First-principles data

Q: What does LDA give for perovskite SrTiO3 with 4 Ca for Sr and 4 Zr for Ti in 8 formula units (one quasi-random cell, stress-free) (remark: not checked against measurements; the perovskite cell's tilts and polarity may come from its cation order)?
A: The relative energy ΔE referenced to 0.5 perovskite SrTiO₃ and 0.5 perovskite CaZrO₃ is 157.6 meV per formula unit.

Q: What does r²SCAN give for a vacancy–oxygen defect pair (V_N–O_N) in wurtzite gallium mononitride (total magnetic moment 1 μB for q = +1 and 0 μB for q = 0) (remark: such barriers missed their lab check, and real ones can be far lower)?
A: The electron capture barrier E_b (classical, CCD, initial charge state q = +1) is 0.03 eV, the non-radiative electron-capture barrier by Marcus theory, starting from charge state +1 is 0.03 eV, the hole capture barrier E_b (classical, CCD, initial charge state q = 0) is 0.64 eV and the hole capture barrier from Marcus theory (initial charge state 0) is 0.59 eV.

Q: What does ωB97M-V//ωB97X-D3(BJ) give for gaseous TeMe(NEt2) (name: (diethylamido)(methyl)tellurium) (remark: not checked against measurements)?
A: The vertical ionisation energy (VIE) is 7.70 eV, the EA (adiabatic, anion made up of loosely associated fragments) is 0.39 eV and the negative-ion vertical detachment energy (ion made up of loosely held fragments) is 2.03 eV.

Task: estimate the r²SCAN result for carbon-site aluminum in 4H-carborundum (at a cubic (k) C lattice site, total spin moment 2 μB in the +3 charge state and 1 μB in the +2 charge state) (remark: the spin is unsure; the same atoms are lower as another defect; such energies were too low in their lab check).
Answer: vertical emission energy for radiative capture of an electron by the defect in charge state +3 1.85 eV and E_opt (vertical), hole photoionization to the valence band from charge +3 0.75 eV